Compound, Space group, Method, Remark, Result
Mg₃RhZn, "Pmmn, #59", r²SCAN, -, colour CIELAB (L*) 85; colour CIELAB (a*) -4; colour CIELAB (b*) 9; colour CIELAB (C*) 10
Ba₂PdTeO₆, "C2/m, #12", r²SCAN, -, magnetic moment 0.00 μB/atom
RbTlS, "Pnma, #62", HSE06, -, calculated least direct gap 2.45 eV; calculated band gap with spin-orbit coupling 2.27 eV; calculated least direct gap with spin-orbit coupling 2.35 eV
Mg2ZrZn3, P4/mmm, r²SCAN, -, bulk modulus 72 GPa
Sc₄C₂Bi, "R3̄m, #166", r²SCAN, -, absorption of a small sphere in water (400 to 700 nm) 18 μm²/μm³; absorption of a small sphere in water (700 to 1350 nm) 7.2 μm²/μm³
Gd₅Si₄, "Pnma, #62", r²SCAN, -, plasma frequency 1.37 eV; rms Fermi velocity 2.20 ×10⁵ m/s; resistivity times mean free path 63.2 ×10⁻¹⁶ Ω m²; lowest plasma frequency 1.10 eV; highest plasma frequency 1.58 eV; resistivity times mean free path along best axis 50.1 ×10⁻¹⁶ Ω m²
Sc₄ZrNi, "P4/mmm, #123", r²SCAN, -, states at the Fermi level 1.15 per eV per atom
Co₂ZnGa, "P4/mmm, #123", r²SCAN, -, "electrons per atom (filled shells, Ga 4p) 2.7; band centre from the Fermi level (filled shells, Ga 4p) -4.13 eV"
TiMnGa₂, "P4/mmm, #123", r²SCAN, -, interband ε2 (0.5 eV) 44; interband ε2 (0.75 eV) 34; interband ε2 (1 eV) 32; interband ε2 (1.25 eV) 21; interband ε2 (1.5 eV) 18; interband ε2 (2 eV) 19
ordered Na₁.₅Li₀.₅HfO₃, "C2/m, #12", HSE06, -, calculated band gap 6.53 eV
Cr5As4, I4/m, r²SCAN, -, plasma frequency 2.27 eV; rms Fermi velocity 2.95 ×10⁵ m/s; resistivity times mean free path 30.5 ×10⁻¹⁶ Ω m²; lowest plasma frequency 0.86 eV; highest plasma frequency 3.74 eV; resistivity times mean free path along best axis 11.8 ×10⁻¹⁶ Ω m²
MnSeO₄, "Cmcm, #63", r2SCAN+U, -, electron mass (along a) 0.39 m_e; electron mass (along b) 0.54 m_e; electron mass (along c) 0.61 m_e
Ca2Rh3IrGe4, P-4m2, r²SCAN, -, shear modulus 66.1 GPa; Young's modulus 167 GPa; Poisson ratio 0.26; density 8.09 g/cm³; hydrostatic bulk modulus 115 GPa; universal anisotropy index 0.22
ordered Cs₀.₅K₀.₅CaAs, "P4mm, #99", r2SCAN+rVV10 shifted to the HSE06 gap, -, calculated onset above band gap 0.50 eV; onset of direct absorption at 10 per μm 2.79 eV; direct absorption at 589 nm 0.00 per μm; efficiency of an ideal solar cell 0.5 μm thick by direct absorption 11.1 %
C₆H₁₄N₄, "C2/c, #15", r2SCAN+rVV10, -, hole mass (along b) 3.6 m_e; hole mass (at 15° from the normal to the ab plane) 4.3 m_e; hole mass (at 15° from a) 5.1 m_e
La3Ru2In3, C2/m, r²SCAN, -, unscreened plasma energy of free electrons 2.90 eV; least unscreened plasma energy over polarisations 2.32 eV; lowest plasmon 13.11 eV; sunlight absorbed by an opaque piece 44 %; daylight through a 10 nm film 24 %; width of hyperbolic range 0.00 eV
Mg₃₀NiAlO₃₂, "P4/mmm, #123", r2SCAN+U shifted to the HSE06 gap, -, refractive index at 589 nm (across c) 1.72; refractive index at 589 nm (along c) 1.73
SrPd4B, P6/mmm, r²SCAN, "metallic, and in good metals electrons carry most of the heat", bulk over shear modulus 2.56; longitudinal sound speed 4.66 km/s; transverse sound speed 2.36 km/s; mean sound speed 2.65 km/s; Debye temperature 309 K; minimum lattice thermal conductivity 0.80 W/(m K)
Ca₂SnBi₅, "Imm2, #44", r2SCAN+rVV10, -, volume 29.8 Å³/atom
C₂₆H₂₂N₆S₈, "P1̄, #2", r2SCAN+rVV10, -, volume 11.6 Å³/atom
MgTcCl₆, "C2/m, #12", r2SCAN+rVV10 shifted to the HSE06 gap, -, calculated onset above band gap 0.49 eV; onset of direct absorption at 10 per μm 3.12 eV; direct absorption at 589 nm 0.00 per μm; efficiency of an ideal solar cell 0.5 μm thick by direct absorption 5.5 %
CaMgAl, Amm2, r²SCAN, -, colour CIELAB (L*) 84; colour CIELAB (a*) 4; colour CIELAB (b*) 2; colour CIELAB (C*) 4
Sc₂Co₂Ge₂C, "C2/m, #12", r²SCAN, -, resistivity times mean free path along worst axis 37.1 ×10⁻¹⁶ Ω m²
KBaEuWO₆, "F4̄3m, #216", r²SCAN, -, calculated least direct gap 0.70 eV; calculated band gap with spin-orbit coupling 0.45 eV